Crystal; Functional; Remark; Ta-N bond length in the transition state (breaking bond) [angstrom]; net charge on the adsorbate at the saddle point (Bader partitioning) [e]; ZPE difference between transition state and initial state [eV]
dissociation of adsorbed TaNF2 into adsorbed TaF2 and adsorbed N on the N-terminated (10-11) surface of ε-TaN; rev-vdW-DF2; the saddle has no imaginary mode on a rigid slab; 3.35; -0.92; -0.03